Simulation summary

gas-phase reaction HN(CH3)2 → CH3NCH2 + H2 by r2SCAN+rVV10//PBE0-D3(BJ) (remark: not checked against measurements) => ΔrH(298 K) 102.7 kJ/mol
the gas-phase reaction Al(CH3CH(CH2)CH3)2(CH2CHCH2) → Al(CH3CH(CH2)CH3)(CH2CHCH2)(CH3) + CH3CHCH2 by ωB97M-V//PBE0-D3(BJ) (remark: not checked against measurements) => ΔrH(298 K) 77.2 kJ/mol
gas-phase reaction La(OiPr)3 + H2O → La(OH)(OiPr)2 + iPrOH by PBE0-D3(BJ) (remark: not checked against measurements) => ΔH_rxn at 298 K 10.8 kJ/mol, entropy of reaction, ΔS_rxn (T = 298 K, P = 1 bar) 34 J/(mol K)
exchange reaction Al(CH3)2Cl(g) + AlI3(g) → Al(CH3)2I(g) + AlClI2(g) by PBE0-D3(BJ)//ωB97X-D3(BJ) (remark: not checked against measurements) => ΔrH(298 K) 3.7 kJ/mol
abstraction TaBr5(g) + SiCl3(g) → TaBr4(g) + SiBrCl3(g) by ωB97M-V//ωB97X-D3(BJ) (remark: this method missed its lab check on transition metals' reaction enthalpies; strong spin-orbit coupling is left out) => ΔrH(298 K) -133.9 kJ/mol, reaction Gibbs energy ΔrG at 100 °C and 1 bar -135.8 kJ/mol, reaction Gibbs energy ΔrG at 200 °C and 1 bar -135.9 kJ/mol, reaction Gibbs energy ΔrG at 300 °C and 1 bar -136.0 kJ/mol, reaction Gibbs energy ΔrG at 400 °C and 1 bar -136.0 kJ/mol
gas-phase reaction TiCl3(NHtBu) → TiCl3(NH2) + Me2C=CH2 by ωB97M(2)//PBE0-D3(BJ) (remark: not checked against measurements) => ΔH_rxn at 298 K 91.0 kJ/mol
gas-phase reaction HfI4 + Si(O)(OSiH3)2 → Hf(OSiI(OSiH3)2)I3, second reactant: a molecular model of a silanone, which is an Si=O; surface modeled: silica by r2SCAN-D4//ωB97X-D3(BJ) (remark: not checked against measurements) => ΔrH(298 K) -287.0 kJ/mol
the gas-phase reaction AlH2(CH2CHCH2) → AlH(CH2CHCH2) + H by RPBE//PBE0-D3(BJ) (remark: not checked against measurements) => ΔrH(298 K) 309.3 kJ/mol
formation of MoO2(SiCl2F)F from MoO2F2 and SiCl2 via gas-phase insertion by PW6B95-D3(BJ)//ωB97X-D3(BJ) (remark: the same calculation in ωB97M-V missed its lab check on transition metals' reaction enthalpies; a species has a lower, rearranged form) => ΔrH(298 K) -157.8 kJ/mol
exchange reaction TaBr5(g) + Zn(C2H5)2(g) → Ta(C2H5)Br4(g) + Zn(C2H5)Br(g) by CCSD(T)//ωB97X-D3(BJ) (remark: not checked against measurements) => ΔrH(298 K) -56.5 kJ/mol
gas-phase reaction AlEt3 + H2O → AlEt2(OH) + C2H6 by PBE0-D3(BJ) (remark: not checked against measurements) => ΔH_rxn at 298 K -145.5 kJ/mol, entropy of reaction, ΔS_rxn (T = 298 K, P = 1 bar) 4 J/(mol K)
gas-phase reaction Al(N(CH3)2)2I → AlH(N(CH3)2)I + CH3NCH2 by RPBE//PBE0-D3(BJ) (remark: not checked against measurements) => ΔrH(298 K) 119.5 kJ/mol
gas-phase reaction Al(CH3CH(CH3)O)(N(CH3)2)2 → Al(CH3CH(CH3)O)(N(CH3)2) + N(CH3)2 by CCSD(T)//PBE0-D3(BJ) (remark: not checked against measurements) => ΔrH(298 K) 384.5 kJ/mol
the gas-phase silylation SiH2Cl2 + Si2Cl6 → SiHCl2SiCl3 + SiHCl3 by ωB97M-V//ωB97X-D3(BJ) (remark: not checked against measurements) => ΔrH(298 K) 1.1 kJ/mol, reaction Gibbs energy ΔrG at 100 °C and 1 bar -4.6 kJ/mol, reaction Gibbs energy ΔrG at 200 °C and 1 bar -6.2 kJ/mol, reaction Gibbs energy ΔrG at 300 °C and 1 bar -7.9 kJ/mol, reaction Gibbs energy ΔrG at 400 °C and 1 bar -9.6 kJ/mol
gas-phase reaction Hf(CH3)2Cp2 + Si(OH)(OSiH3)3 → Hf(OSi(OSiH3)3)(CH3)Cp2 + CH4, second reactant: a molecular model of a lone silanol; surface modeled: silica by PBE0-D3(BJ)//ωB97X-D3(BJ) (remark: not checked against measurements) => ΔrH(298 K) -206.9 kJ/mol
gas-phase reaction Sn(OEt)4 → Sn(OH)(OEt)3 + C2H4 by ωB97M(2)//PBE0-D3(BJ) (remark: not checked against measurements) => ΔH_rxn at 298 K 58.7 kJ/mol